Computed values

Task: estimate the r²SCAN result for PdCu$_7$ (Fm$\bar{3}$m, cubic).
Answer: elastic shear modulus 61 GPa and Young's modulus 163 GPa

Task: estimate the learned potential, on a structure that it relaxed and DFT didn't result for MnCu$_3$ (111) (Pm$\bar{3}$m, cubic) (slab: large).
Answer: MLIP adsorption energy of F (MLIP-relaxed structure, no DFT relaxation) -0.64 eV

Q: What does r²SCAN give for CuCd$_2$InS$_4$ (I$\bar{4}$, tetragonal)?
A: The bulk modulus is 67 GPa.

Task: estimate the r²SCAN result for RbAuSn$_3$ (100) (I4mm, tetragonal).
Answer: surface energy per unit area 0.42 J m-2

Task: estimate the HSE06 result for ilmenite-type MnGeO3 (R-3).
Answer: theoretical E$_g$ (direct) 3.65 eV and bandgap calculated with spin–orbit coupling (SOC) 3.55 eV

Task: estimate the r²SCAN result for Sr$_3$IrZn$_3$ (Imm2, orthorhombic).
Answer: E$_{form}$ -0.29 eV per atom

Task: estimate the r²SCAN result for Cr$_3$MnGa$_2$ (P4/mmm, tetragonal) (remark: 54% if the elements aren't told apart).
Answer: area fraction of the dominant facet family in the Wulff shape 27 %

Q: What does r2SCAN+rVV10 give for CaZn$_2$Si$_2$ (100) (C2/m, monoclinic)?
A: The surface energy per unit area is 0.93 J m-2.

Task: estimate the r2SCAN+rVV10 result for Rb2S3 (Cmc21).
Answer: net magnetization 0.00 μB/atom

Q: What does HSE06 give for wurtzite ZnS?
A: The theoretical E$_g$ (direct) is 3.49 eV.
In the lab, it shows a band gap of 3.91 eV (2H, 2 K, gap at Gamma).

Task: estimate the r²SCAN result for the (20-23) surface of CrAs (P63/mmc).
Answer: work function Φ 4.56 eV

Q: What does r2SCAN+rVV10 give for Chevrel Mo$_3$Se$_4$ (21$\bar{3}$1)?
A: The surface energy per unit area is 0.61 J m-2.

Q: What does r2SCAN+rVV10 give for hexagonal Laves phase YOs$_2$?
A: The theoretical density is 14.66 g cm⁻³, the energy above the convex hull of competing phases is -205 meV atom⁻¹, the cohesive energy E$_c$ is 7.49 eV per atom and the density of states at the Fermi energy is 1.00 per eV per atom.

Q: What does r²SCAN give for Cd$_2$Si$_2$As$_3$P (C2, monoclinic)?
A: The optical dielectric constant calculated with r2SCAN is 10.88.

Task: estimate the r²SCAN result for Nb$_3$N (010) (Pnma, orthorhombic).
Answer: surface energy per unit area 2.52 J m-2

Q: What does r2SCAN+rVV10 give for RbLiSnF$_6$ (P$\bar{3}$1c, trigonal)?
A: The net magnetization is 0.00 μB/atom.

Q: What does r²SCAN give for LaAg$_2$Al$_2$ (100) (P4/nmm, tetragonal)?
A: The work function Φ is 3.82 eV.

Q: What does r2SCAN+rVV10 give for Tl$_2$SnAs$_2$O$_6$ (P$\bar{3}$m1, trigonal)?
A: The theoretical band gap is 2.73 eV.

Q: What does r2SCAN+rVV10 give for SiTe (Cmc21)?
A: The net magnetization is 0.00 μB/atom.

Task: estimate the HSE06 result for Zn$_2$SeS (P$\bar{4}$m2, tetragonal).
Answer: theoretical band gap 2.82 eV

Q: What does HSE06 give for GaO (Imm2, orthorhombic)?
A: The theoretical E$_g$ (direct) is 2.69 eV, the bandgap calculated with spin–orbit coupling (SOC) is 2.67 eV, the theoretical density is 4.60 g cm⁻³ and the energy above the convex hull of competing phases is 26 meV atom⁻¹.

Q: What does the study of a defect (r2SCAN, against HSE06's band edges) give for a beryllium atom occupying a silicon lattice site in monoclinic Cu$_2$SiS$_3$?
A: The mid-gap defect formation energy in the most favourable chemical-potential limit is 0.63 eV.

Task: estimate the r²SCAN result for NaGeTaO$_5$ (C2/c, monoclinic).
Answer: E$_{form}$ -2.50 eV per atom

Q: What does r²SCAN give for CaW$_5$B$_{18}$ (P3m1, trigonal)?
A: The elastic shear modulus is 191 GPa and the Young's modulus is 440 GPa.

Q: What does HSE06 give for RbBiO$_2$ (C2/c, monoclinic)?
A: The theoretical E$_g$ (direct) is 2.96 eV and the bandgap calculated with spin–orbit coupling (SOC) is 2.91 eV.

Task: estimate the HSE06 result for Y2Ge2O7 (P41212).
Answer: theoretical E$_g$ (direct) 5.83 eV

Task: estimate the HSE06 result for Cd$_{15}$ZnO$_{16}$ (Im$\bar{3}$m, cubic).
Answer: atomic volume 12.8 Å3/atom

Task: estimate the r2SCAN+rVV10 result for Ca$_3$MgO (Pm$\bar{3}$m, cubic).
Answer: elongation of the equilibrium crystal habit 1, ECS flatness 1, area fraction of the dominant facet family in the Wulff shape 48 %, average surface energy γ$_{avg}$ of the Wulff particle 0.755 J m-2, formation energy E$_f$ of 5 nm NPs -1.123 eV per atom and sphericity Ψ of the equilibrium particle shape 0.94

Q: What does r2SCAN+U+rVV10, Reuss's bound at 300 K give for CuMnVO$_4$ (Cmcm, orthorhombic)?
A: The Reuss-averaged bulk modulus at 300 K from r2SCAN with a Hubbard U correction is 119.9 GPa.

Q: What does r2SCAN+rVV10 give for Hg7Cd24InSe32 (P-43m)?
A: The net magnetization is 0.00 μB/atom.

Q: What does r2SCAN+rVV10 give for Hf$_2$TiC$_2$ (Fddd, orthorhombic)?
A: The average surface energy γ$_{avg}$ of the Wulff particle is 2.42 J m-2, the area fraction of the dominant facet family in the Wulff shape is 55 %, the ECS flatness is 1.005, the elongation of the equilibrium crystal habit is 1.01 and the formation energy E$_f$ of 5 nm NPs is -0.624 eV per atom.

Q: What does r²SCAN give for Ba$_3$V$_2$O$_8$ (R$\bar{3}$m, rhombohedral)?
A: The STH level depth is 1.49 eV and the stabilisation energy of the self-trapped hole relative to the delocalised hole is 0.576 eV.